Simulation summary

Formula  Symmetry  Case  Theory  Remark  Result
Sr3Ga2P4  Pnnm  electrons  HSE06+SOC  -  Seebeck coefficient at 900 K and a carrier concentration of 1e+18 cm⁻³ -606 μV/K; Seebeck coefficient at 900 K and a carrier concentration of 1e+19 cm⁻³ -411 μV/K; Seebeck coefficient at 900 K and a carrier concentration of 1e+20 cm⁻³ -215 μV/K; Seebeck coefficient at 900 K and a carrier concentration of 1e+21 cm⁻³ -42 μV/K
chalcopyrite magnesium silicon arsenide  -  -  r2SCAN meta-GGA  -  centroid of the Mg-projected phonon DOS 241 cm⁻¹; centroid of the Si-projected phonon DOS 338 cm⁻¹; centroid of the As-projected phonon DOS 168 cm⁻¹
In$_{3}$AlN$_{4}$  Cm  -  r2SCAN meta-GGA  signs depend on the cell's orientation  d31 coefficient 3.9 pC/N; d32 coefficient 0.3 pC/N; d33 coefficient -4.1 pC/N; d35 coefficient 1.8 pC/N
InGa$_{7}$N$_{8}$  Cm  -  r2SCAN meta-GGA  signs depend on the cell's orientation  23 component of the linear electro-optic tensor r 0.11 pm/V; 33 component of the linear electro-optic tensor r -0.10 pm/V; 13 component of the linear electro-optic tensor r 0.03 pm/V; 51 component of the linear electro-optic tensor r 0.01 pm/V